At the PBEsol ΔSCF on r²SCAN+rVV10 geometries level, a surface Ru atom (bonded to 9 Ru, and to Al of the adsorbate; level with the adsorbate-free surface's top heavy atom; one of 3 alike) beside reacted AlMe3 (split into CH3Al (on Ru) and 2 × CH3 (on Ru)) on uncovered (0001) face of ruthenium (coverage 0.99 per nm²) (remark: its lab check passed, but had no case like this; other products may be lower) shows a core-level Ru 3d5/2 binding energy (from the Fermi level, calibrated to one measured line) of 279.61 eV and a core-level Ru 3d5/2 binding-energy shift (relative to the substrate's own line) of -0.39 eV.